DFT results

Formula & Space group & Case & Functional & Volume [Å^3/atom] \\
\hline
tetragonal MgCu2In & P4/mmm, tetragonal & - & r2SCAN & 15.8 \\
tetragonal Nb2Pd & P4/nmm, tetragonal & pressurized to 2 GPa & CHGNet 0.3.0 (machine-learned potential) & 17.1 \\